compound	symmetry	system	theory	remark	substitution energy E_sub [eV]
Al4CuTi	No. 129	Ta at the Ti position (Ta_{Ti}), 1/4 substitution	MACE-MPA-0 (machine-learned potential)	-	0.3
Mo4S6SeTe	No. 6	Br at the S position (Br_{S}) (site 5 of 6), 1/12 substitution	LDA	doubtful: it includes the strain energy of another functional's geometry	1.4
MoW3O12	No. 25	Nb at the W position (Nb_{W}) (site 2 of 2), 1/6 substitution	PBEsol	-	0.0
ZnCdAs4	No. 22	P at the As position (P_{As}), 1/16 substitution	r2SCAN	-	0.0
zinc oxide (ZnO)	No. 136	P at the O position (P_{O}), 1/16 substitution	RPBE	doubtful: it includes the strain energy of another functional's geometry	4.7
WMoS2Te2	P3m1	Br substituting for S (next to 3 Mo), 1 in 8	rev-vdW-DF2	-	1.0
LaCsS2	No. 166	Cl at the S position (Cl_{S}), 1/14 substitution	PBE	-	0.3
CdCaF4	No. 123	Y at the Cd position (Y_{Cd}), 1/4 substitution	PET-OMat-S (machine-learned potential)	-	-5.5
PbSnSSe	R3m	Al substituting for Sn, 1 in 7	BLYP	doubtful: it includes the strain energy of another functional's geometry	-0.1
AlIn5P4As2	No. 8	Sn at the In position (Sn_{In}) (site 5 of 5), 1/15 substitution	r2SCAN	doubtful	1.3
TaSiC2	P63mc	Fe substituting for Si, 1 in 8	LDA	doubtful: it includes the strain energy of another functional's geometry	1.6
VGaC2	No. 156	Hg at the Ga position (Hg_{Ga}) (4-fold site), 1/8 substitution	PBEsol	doubtful	1.7
TiZrN2	No. 123	P at the N position (P_{N}) (next to 2 Ti and 4 Zr), 1/16 substitution	PBE	-	3.8
ZrSeTe	No. 164	As at the Se position (As_{Se}), 1/8 substitution	PBEsol	doubtful: it includes the strain energy of another functional's geometry	1.5
iron (Fe)	No. 139	substitutional Al atom (Al_{Fe}), 1/32 substitution	SevenNet-0 (machine-learned potential)	doubtful: it relaxed to a cell whose proportions differ from the given one's by over 8%	-0.8
niobium (Nb)	No. 139	substitutional W atom (W_{Nb}), +1.5% (001) epitaxial strain, dopant fraction 1/32	PBEsol	-	-0.1
GeBi2Se4	No. 160	Li at the Ge position (Li_{Ge}), 1/4 substitution	LDA	doubtful: it includes the strain energy of another functional's geometry	-1.1
InAlAsBi	No. 160	Ge at the As position (Ge_{As}), 1/7 substitution	r²SCAN+SOC	doubtful: it includes the strain energy of another functional's geometry	1.1
Co2Fe3Mn3	No. 115	Cr at the Mn position (Cr_{Mn}) (next to 4 Fe and 4 Mn), 1/12 substitution	PBEsol	doubtful	-0.2
HfTaSe4	No. 187	As at the Se position (As_{Se}) (next to 3 Hf), 1/16 substitution	PBE	doubtful: it includes the strain energy of another functional's geometry	2.1
ZnCdMgO3	No. 1	N at the O position (N_{O}) (next to 1 Cd and 3 Mg), 1/12 substitution	PBE	doubtful: it includes the strain energy of another functional's geometry	5.1
copper indium diselenide (CuInSe2)	No. 115	Zn at the In position (Zn_{In}), 1/8 substitution	r2SCAN	doubtful	0.0
MgZnSn4O10	Amm2	Ga substituting for Sn (site 1 of 2), 1 in 12	PBE+D3(BJ)	doubtful: it includes the strain energy of another functional's geometry	1.2
SnHf2SiO8	No. 119	Y at the Hf position (Y_{Hf}) (4-fold site), 1/4 substitution	PBE	doubtful: it includes the strain energy of another functional's geometry	2.3
AlNaSTe	No. 25	Bi at the Te position (Bi_{Te}), 1/8 substitution	SevenNet-l3i5 (machine-learned potential)	-	1.2
Mo2SSeTe2	No. 156	Bi at the S position (Bi_{S}), 1/4 substitution	MACE-MPA-0 (machine-learned potential)	doubtful: it includes the strain energy of another functional's geometry	2.0
InMg4Sb	No. 166	Ge at the Sb position (Ge_{Sb}), 1/4 substitution	PET-OMat-S (machine-learned potential)	-	0.1
zinc sulfide (ZnS)	No. 160	Br at the S position (Br_{S}), -1% (111) epitaxial strain, dopant fraction 1/16	PBEsol	-	2.1
SnGe7	Cm	As substituting for Sn, 1 in 4	MACE-MPA-0 (machine-learned potential)	-	-0.1
VHfSi	No. 129	Al at the Si position (Al_{Si}), 1/8 substitution	LDA	doubtful: it includes the strain energy of another functional's geometry	1.8
TiNiSi2	P4/mmm	Ta substituting for Ti, 1 in 8	PET-OMat-S (machine-learned potential)	-	0.9
silicon carbide (SiC)	No. 25	N at the C position (N_{C}) (next to 4 C), +2.4% (010) epitaxial strain, dopant fraction 1/16	PBE	-	1.8